trigonal Mg₂SnS₃ (space group P-3m1) | PBEsol | single-crystal elastic constant C13: 50.82 GPa | single-crystal elastic constant C33: 127.6 GPa | single-crystal elastic constant C44: 48.38 GPa | Poisson's ratio (Voigt–Reuss–Hill average): 0.266 | vL (polycrystal): 5.806 km/s | speed of sound (shear waves, polycrystal): 3.277 km/s
rhombohedral CaScSeS (space group R3m) | PBEsol | single-crystal elastic constant C13: 52.00 GPa | single-crystal elastic constant C33: 127.2 GPa | single-crystal elastic constant C44: 65.56 GPa | Poisson's ratio (Voigt–Reuss–Hill average): 0.230 | vL (polycrystal): 6.006 km/s | speed of sound (shear waves, polycrystal): 3.556 km/s